PET-OMat-S (machine-learned potential) run on Mg2Y6C (C2/m, No. 12), (001) facet, film 5.7 angstroms in thickness finished: surface formation energy = 0.73 J/m^2
DFT-LDA run on FePd2Cu (P4/mmm, No. 123), (110) facet, film 7.7 angstroms in thickness (remark: doubtful: it includes the strain energy of another functional's geometry) finished: surface formation energy = 2.14 J/m^2
HSE06 hybrid DFT run on LiInSi2O6 clinopyroxene, (001) facet, film 5.1 angstroms in thickness finished: surface formation energy = 1.29 J/m^2
LAK run on Ca2AuBi (Fm-3m, No. 225), (110) facet, film 7.9 angstroms in thickness (remark: doubtful: it includes the strain energy of another functional's geometry) finished: surface formation energy = 0.47 J/m^2
r2SCAN meta-GGA run on LiMgPtSb (F-43m, No. 216), (110) facet, film 9.1 angstroms in thickness finished: surface formation energy = 0.48 J/m^2
PET-OMAD-S (machine-learned potential) run on ScV2Ga4 (I4/mmm), (101) surface, 4.0 Å film finished: surface formation energy = 1.52 J/m^2
r2SCAN meta-GGA run on CrIrNi (P2_1/m, No. 11), (010) facet, film 8.3 angstroms in thickness finished: surface formation energy = 2.61 J/m^2
DFT (PBEsol) run on BaLa2Co (P-3m1, No. 164), (11-20) facet, film 4.1 angstroms in thickness finished: surface formation energy = 0.78 J/m^2
r2SCAN meta-GGA run on Ni4Au2Si7 (C2/m), (001) surface, 14.9 Å film finished: surface formation energy = 1.95 J/m^2
DFT (PBEsol) run on MoRh3Zn2 (P4/mmm, No. 123), (101) facet, film 5.4 angstroms in thickness finished: surface formation energy = 2.34 J/m^2
PET-OMAD-S (machine-learned potential) run on K3Sb2 (C2/c, No. 15), (110) facet, film 6.4 angstroms in thickness finished: surface formation energy = 0.13 J/m^2
r2SCAN meta-GGA run on NbNi4Al5 (P4/mmm, No. 123), (101) facet, film 8.4 angstroms in thickness finished: surface formation energy = 2.43 J/m^2
DFT (PBEsol) run on Zr6CuTe2 (P-62m, No. 189), (10-10) facet, film 19.7 angstroms in thickness finished: surface formation energy = 1.47 J/m^2
HSE06 hybrid DFT run on Sc6In2O (Fm-3m, No. 225), (111) facet, film 10.3 angstroms in thickness (remark: doubtful: it includes the strain energy of another functional's geometry) finished: surface formation energy = 1.22 J/m^2
DFT-LDA run on CaMgGa2 (Fm-3m, No. 225), (110) facet, film 12.2 angstroms in thickness (remark: doubtful: it includes the strain energy of another functional's geometry) finished: surface formation energy = 0.84 J/m^2
r2SCAN meta-GGA run on HfZrN2 (Pmmn, No. 59), (010) facet, film 6.8 angstroms in thickness finished: surface formation energy = 1.63 J/m^2